First-principles data

[r²SCAN with half a core hole] a-InGaZnO4 cooled at a rate of 270 × 10¹² K/s, O atom (neighbours Zn at 1.92 Å (which has 4 O), Zn at 1.95 Å (4 O), In at 2.16 Å (5 O), In at 2.60 Å (5 O)), sample from quench run 4, no defects, structurally rearranged to lower energy, line broadening of 1 eV, absolute energy scale set by the measured peak of ZnO (remark: not checked against measurements; a learned potential made the glass): absolute height of the 1st of 3 peaks in the oxygen K-edge absorption spectrum = 1.01 Mb, maximum cross-section σ_max of O K-edge absorption peak 2 of 3 = 1.03 Mb, O K-edge XANES peak cross-section (peak 3 of 3) = 0.52 Mb